Simulation summary

compound & system & method & remark & result \\
\hline
H-transfer step from adsorbed CCHCHCHCHCC to the Ru(10$\bar{1}$5) surface, CCHCHCHCHCC* → CCHCHCCHCC* + H* & - & RPBE//rev-vdW-DF2 & not checked against measurements & reaction energy E$_{rxn}$, non-interacting separate adsorbates -0.05 eV \\
the aqueous cleavage of the Si-Si bond of SiF-Si across the dimer of a nine-atom cage cut from Si(100) and capped with H (a cluster model of silicon) by HF2⁻ & 3 further explicit waters, etchant at 1 mol/L, associative path & ωB97M-V/SMD//B3LYP-D4 & this method missed its lab check & ΔE$_{elec}$ of the product complex vs. separated reactants -169.2 kJ mol⁻¹ \\
single Mo atom on free-standing ML 1H-WSe$_{2}$ with an in-plane Se divacancy, both vacancies in the top face at adjacent sites & adatom arriving from the upper side, at its relaxed position & r2SCAN+rVV10 & - & Bader charge of Mo 0.36 e; local magnetic moment on the Mo atom from Hirshfeld partitioning 0.00 Bohr magnetons; total magnetic moment 0 Bohr magnetons; shortest Mo-W distance 2.38 Å; shortest Mo-Se distance 2.59 Å \\
RhF$_{3}$ on Si-terminated RhSi(011) (MnP prototype, axes b < a < c) & - & optB88-vdW//rev-vdW-DF2 & the same calculation in rev-vdW-DF2 missed its lab check & ΔE$_{ads}$ (negative for stable adsorption) -5.22 eV; formation energy E$_{f}$ with respect to solid rhodium and gaseous HF and H$_{2}$ -0.66 eV \\